Task: estimate the HSE06 ΔSCF on r²SCAN+rVV10 geometries result for a surface Y atom (bonded to 4 O and 2 F, and to Cl of the adsorbate; 0.9 Å below the adsorbate-free surface's top heavy atom) beside reacted SiMe3Cl (split into C3H9Si (on O) and Cl (on Y)) on fluorinated bixbyite Y2O3(111) surface (3.1 bridging F/nm²) (adsorbed at a surface density of 0.52 × 10¹⁴ per cm²) (remark: its lab check passed, but had no case like this; other products may be lower; less sure for a transition metal in a compound).
Answer: core-level Y 3d5/2 binding-energy shift (relative to the substrate's own line) 0.73 eV